Computed values

Q: What does HSE06 give for LaAuAgGe2 [#119] (remark: doubtful: it includes the strain energy of another functional's geometry)?
A: The formation energy from the elements is -0.6 eV per atom.

Task: estimate the LDA result for Cu6Pd2Sn3 [C2/m] (remark: doubtful: it includes the strain energy of another functional's geometry).
Answer: formation energy from the elements -0.1 eV per atom

Task: estimate the optB86b-vdW result for a substitutional vanadium impurity at the chromium site in Ti2CrCN2 [#107] (20% V substitution) (remark: not the ground state; doubtful).
Answer: DOS near EF (about ±0.4 eV) 0.370 states/eV per atom, electron spin polarization in an energy window around EF -3.22 %, net μ_spin per cell 7.103 Bohr magnetons and highest spin moment of any atom 2.165 Bohr magnetons

Task: estimate the HSE06 result for a (101)-cut slab of PdAuAl4 (approximately 14 Å thick, {111} in cubic notation, with tin replacing the outermost aluminum).
Answer: workfunction 4.3 eV

Task: estimate the r²SCAN+SOC result for Pb_In (11-fold site) in Ni4Ag3In3 [#164] (sublattice concentration 1/9).
Answer: energy of substitution 0.4 eV

Task: estimate the PBEsol result for ordered Hf0.75Zr0.25C(110) [#123] (6.9-Å-thick slab).
Answer: DOS near EF (about ±0.2 eV) 0.193 states/eV per atom

Task: estimate the PBEsol result for a (001)-cut slab of Rh2B (thickness of about 8 Å, with substitution of the outermost Rh by Ru).
Answer: mean NN distance 2.059 Å, vertical height h between the lowest and highest atoms 6.239 Å and distance from a substituted site to the nearest host atom in the film 2.035 Å

Q: What does r2SCAN give for Ta3FeCo7Sn [R3m] (remark: doubtful: it includes the strain energy of another functional's geometry)?
A: The energy relative to the composition-weighted average of Ta3Fe8Sn and Ta3Co8Sn in their R3m forms is 2.499 meV per atom.

Q: What does BEEF-vdW give for Hf_Nb (site 2 of 3) in ZrNb5C5 [#2] (sublattice concentration 1/15) (remark: doubtful: it includes the strain energy of another functional's geometry)?
A: The energy of substitution is -0.5 eV.

Task: estimate the PBEsol result for As_Al in C38-type manganese aluminum germanide (sublattice concentration 1/8).
Answer: energy of substitution 0.7 eV

Q: What does r2SCAN give for a (110)-cut slab of ordered GaP0.5As0.5 (approximately 10 Å thick)?
A: The E_vac − E_VBM is 5.0 eV.

Task: estimate the r²SCAN+SOC result for V_W^0 (next to 6 Mo and 2 W) in Nb2W3Mo2 [#166] (relative to the pure elements, supercell of 28 atoms).
Answer: formation energy 4.9 eV

Task: estimate the DD-r²SCANH result for Mn substituting for Zn (site 1 of 2) in BeCd3Zn2Te6 [P1] (1 in 4).
Answer: calculated widest band gap in the vicinity of the Fermi level 2.236 eV, calculated energy gap between occupied and unoccupied states 2.236 eV, net μ_spin per cell 5 Bohr magnetons and highest spin moment of any atom 4.468 Bohr magnetons

Task: estimate the HSE06 result for Y2Pt2Bi(100) [#127] (15.8-Å-thick slab).
Answer: calculated band gap 0.0 eV

Task: estimate the N12 result for O_i^0 in ordered Sn0.8Ge0.2Te [#12] (relative to the pure elements, supercell of 30 atoms) (remark: doubtful: it includes the strain energy of another functional's geometry).
Answer: formation energy -1.2 eV

Task: estimate the r2SCAN result for V_Se^0 (site 6 of 6) in Cd7Se6Te [#160] (42 atoms/cell).
Answer: average outward movement of the atoms coordinating the defect site -0.113 Å and largest displacement magnitude among host-lattice atoms 0.916 Å